{"compound": "L12 Sc3In", "method": "PBEsol", "single-crystal elastic constant C44 [GPa]": 44.21, "Poisson's ratio (Hill)": 0.271, "longitudinal acoustic velocity (polycrystalline average) [km s⁻¹]": 4.946, "transverse acoustic velocity v_T in polycrystalline form [km s⁻¹]": 2.772, "Θ_D (elastic) [K]": 326.8, "expt.": "Sc3In (P63/mmc): Debye temperature 343 K (from elastic constants, sound velocity)"}
{"compound": "B2 YAu", "space_group": "Pm-3m", "method": "PBE", "single-crystal elastic constant C44 [GPa]": 33.31, "free-carrier plasma energy averaged over all directions [eV]": 5.218, "orientationally averaged ρλ figure of merit [10⁻¹⁶ Ω m²]": 12.45, "Poisson's ratio (Hill)": 0.341, "longitudinal acoustic velocity (polycrystalline average) [km s⁻¹]": 3.530, "transverse acoustic velocity v_T in polycrystalline form [km s⁻¹]": 1.735}